First-principles data

Task: estimate the HSE06 on r²SCAN geometries result for an O atom (bonded to 2 In and 1 Zn; 2.48 Å from the defect) at interstitial H (charge -1; as a hydroxyl; nearest metals Ga at 2.4 Å, In at 2.6 Å, Zn at 2.7 Å, In at 2.7 Å and In at 2.9 Å) in amorphous indium gallium zinc oxide with an atomic ratio of In:Ga:Zn = 3:1:2 (remark: such values missed their lab check; a learned potential made the glass; metals trap two of the electrons, and in HSE06 such forms are almost never as stable as charge +1; includes a lasting rearrangement of the glass).
Answer: quadrupole coupling C_Q of ¹⁷O 5.70 MHz

Q: What does r²SCAN ΔSCF on r²SCAN+rVV10 geometries give for a Si atom (bonded to 3 C and Cl) of intact adsorbed SiMe3Cl on hydroxylated (-111) surface of monoclinic HfO2 with 2.3 terminal and 2.3 bridging OH groups per nm² (surface coverage 0.76 nm⁻²) (remark: its lab check passed, but had no case like this; at best metastable, as a reacted form is lower)?
A: The core-level Si 2p3/2 binding energy (from the vacuum level of the adsorbate-free surface, calibrated to one measured line) is 106.77 eV.